compound & system & method & remark & result \\
\hline
hydroxylated wurtzite ZnO(0001), with 5.6 bridging OH per nm² & surface O atom (bonded to H and 2 Zn; donating an H bond to O; 0.2 Å above the adsorbate-free surface's top heavy atom; one of 2 alike) beside intact adsorbed N2H4, coverage 0.92 per nm² & r2SCAN+rVV10 & the slab has an unscreened polarization field; a bond of the surface opens & length of the O–H bond 0.97 Å; distance from O to its nearest bonded Zn neighbour 2.04 Å; longest O–Zn bond length 2.05 Å; H···A contact length of the donated hydrogen bond (A = O) 2.22 Å \\
hydroxyl-covered m-HfO$_{2}$($\bar{1}$11) with terminal OH at 2.3/nm², bridging OH at 2.3/nm² and H$_{2}$O at 2.3/nm² & surface O atom (bonded to H and Hf, and to Ru of the adsorbate; accepting an H bond from O; level with the adsorbate-free surface's top heavy atom) beside intact adsorbed RuO4, at a coverage of 0.76/nm² & r2SCAN+rVV10 & a bond of the surface opens & length of the O–H bond 0.96 Å; length of the O–Hf bond 2.25 Å; substrate–adsorbate bond distance d(O–Ru) 2.28 Å; r(H···A) as hydrogen-bond acceptor from O–H 1.54 Å \\